Relaxed structures from a DFT study of the reaction AlH(CH3)2* → Al(CH3)2* + H* on Al/Sc-terminated Al3Sc(111) precovered with 2.5 (MeCp) per nm²

They can include metastable forms and reference structures, such as a clean host or a free molecule. Learned potentials proposed many of the starting structures, and made any amorphous part.

A slab (Al84C30H35Sc28), relaxed in rev-vdW-DF2 with the first 56 atoms held:
177
Lattice="15.3199 0 0 -7.66 13.2674 0 0 0 25" pbc="T T F"
Sc 0 0 6
Al 7.66 0 6
Al 2.736 0.948 6
Al 10.396 0.948 6
Sc 5.471 1.895 6
Al 13.131 1.895 6
Al 0.547 2.843 6
Al 8.207 2.843 6
Al 3.283 3.791 6
Sc 10.943 3.791 6
Al -1.641 4.738 6
Al 6.019 4.738 6
Sc 1.094 5.686 6
Al 8.754 5.686 6
Al -3.83 6.634 6
Al 3.83 6.634 6
Al -1.094 7.581 6
Sc 6.566 7.581 6
Al 1.641 8.529 6
Al 9.301 8.529 6
Sc -3.283 9.477 6
Al 4.377 9.477 6
Al -0.547 10.424 6
Al 7.113 10.424 6
Al -5.471 11.372 6
Sc 2.189 11.372 6
Al -2.736 12.32 6
Al 4.924 12.32 6
Al 6.019 0.316 8.364
Al 13.678 0.316 8.364
Al 1.094 1.264 8.364
Sc 8.754 1.264 8.364
Al 3.83 2.211 8.364
Al 11.49 2.211 8.364
Sc -1.094 3.159 8.364
Al 6.566 3.159 8.364
Al 1.641 4.107 8.364
Al 9.301 4.107 8.364
Sc 4.377 5.054 8.364
Al 12.037 5.054 8.364
Al -0.547 6.002 8.364
Al 7.113 6.002 8.364
Al 2.189 6.95 8.364
Sc 9.848 6.95 8.364
Al -2.736 7.897 8.364
Al 4.924 7.897 8.364
Sc 0 8.845 8.364
Al 7.66 8.845 8.364
Al -4.924 9.793 8.364
Al 2.736 9.793 8.364
Al -2.189 10.74 8.364
Sc 5.471 10.74 8.364
Al 0.547 11.688 8.364
Al 8.207 11.688 8.364
Sc -4.377 12.636 8.364
Al 3.283 12.636 8.364
Sc 12.037 0.644 10.719
Al -0.556 1.607 10.749
Sc 2.207 2.5 10.73
Al 12.595 3.46 10.72
Sc 7.667 4.443 10.7
Sc -2.174 6.296 10.71
Sc 3.259 8.222 10.703
Sc 8.738 10.103 10.708
Sc -1.084 12.02 10.696
Al 6.537 11.996 10.729
Al 7.089 1.599 10.811
Al 9.808 2.494 10.752
Al 4.928 3.48 10.837
Al 0.021 4.421 10.827
Al 2.715 5.381 10.808
Al 10.394 5.434 10.759
Al 5.467 6.326 10.841
Al 0.526 7.257 10.833
Al 8.219 7.284 10.845
Al -4.336 8.225 10.826
Al 6.024 9.138 10.797
Al -1.666 9.18 10.784
Al -3.834 11.011 10.809
Al 3.804 11.08 10.794
Al -5.972 12.907 10.755
Al 1.651 12.944 10.817
Al 4.394 0.608 10.861
Al 1.078 10.133 10.852
Sc 10.932 3.79 13.018
Al 4.39 9.548 13.005
Al 7.07 10.524 13.047
Sc 7.654 13.252 13.035
Al 7.696 0.076 13.062
Al 2.674 0.807 13.114
Al 10.361 1.024 13.136
Al 0.515 2.744 13.139
Al 3.283 3.88 13.078
Al -1.727 4.616 13.06
Al 5.974 4.777 13.131
Al 8.83 5.702 13.136
Al 3.797 6.604 13.12
Al -1.231 7.727 13.093
Al 1.548 8.529 13.092
Al 9.495 8.548 13.123
Al -2.796 12.12 13.109
Al 4.978 12.317 13.146
Al 8.233 2.859 13.151
Al -0.662 10.374 13.153
Al 13.129 1.893 13.251
Al -3.81 6.654 13.267
Al -5.449 11.312 13.295
Sc 5.419 1.887 13.576
Sc 0.974 5.662 13.571
Sc 6.601 7.643 13.556
Sc 2.198 11.406 13.655
Sc -3.294 9.451 14.496
H -1.337 4.239 15.511
C -0.45 4.872 15.516
C -0.437 6.294 15.55
H -1.313 6.933 15.491
H 6.133 10.188 15.533
C 4.449 0.814 15.637
C 7.705 8.623 15.632
C 6.38 9.132 15.577
H 8.6 9.239 15.605
H -3.91 13.25 15.607
C 4.109 2.191 15.712
H 3.1 2.595 15.726
C 5.862 0.711 15.767
H 8.574 1.94 15.839
C 0.873 4.423 15.808
H 3.829 5.442 15.822
C 5.484 8.045 15.767
H 2.51 9.097 15.835
C 2.373 10.173 15.825
H -1.242 13.048 15.824
C 5.312 2.919 15.914
H 9.722 6.636 15.851
C 0.88 6.709 15.88
C 7.642 7.224 15.898
H 4.404 8.108 15.853
H 0.147 10.425 15.872
C 1.136 10.873 15.854
C 3.415 11.133 15.905
C 1.43 12.258 15.937
H 12.28 0.392 16.028
H 10.768 1.319 16.016
C 6.398 2.014 15.98
H 1.151 3.384 15.978
C 6.27 6.877 15.956
H 4.472 10.92 16.02
C 2.843 12.428 15.991
H 5.39 3.986 16.093
H 8.591 5.294 16.098
C 1.687 5.558 16.071
H 1.182 7.732 16.088
H 0.712 13.06 16.065
H 5.894 5.891 16.209
C 8.776 6.353 16.331
C 11.241 0.401 16.393
H -3.367 6.183 16.353
C 7.772 2.353 16.468
H 7.913 3.442 16.502
H -1.896 11.388 16.528
C 3.078 5.545 16.619
C -3.941 10.494 16.636
C -2.525 10.507 16.581
H -4.6 11.359 16.615
H -1.034 8.842 16.742
C -2.072 9.165 16.688
C -3.2 8.314 16.839
C -4.351 9.143 16.779
H 9.953 8.802 16.94
H 3.292 6.478 17.161
C -3.189 6.856 17.21
H 3.217 4.707 17.32
H 8.914 6.435 17.425
H 11.274 0.471 17.495
H 7.915 1.967 17.493
H -2.225 6.573 17.652
H 11.346 6.651 17.953
